Computed values

At the r2SCAN level, vanadium sesquisulfide (P-1, triclinic) shows a density of states at the Fermi level of 0.26 per eV per atom.
According to r²SCAN+rVV10, Cu1 Ge1 Mg2 Se4 (I-42m, tetragonal) has a rigidity modulus of 7.2 GPa, a Young modulus of 20.8 GPa, a Poisson's ratio (μ) of 0.44, a mass density of 4.20 g cm⁻³, a hydrostatic bulk modulus of 53.8 GPa and an elastic anisotropy index Aᵁ of 12.
At the r2SCAN level, ordered CuGa1.5Al0.5 (P-4m2, tetragonal) shows a number of electrons in occupied 3p states per Al atom of 2.1 and an aluminum 3p band centre (filled states only, Fermi level at zero) of -3.95 eV.
At the r²SCAN+rVV10 level, C7H13NO8 (P21, monoclinic) shows a formation energy of -0.71 eV per atom.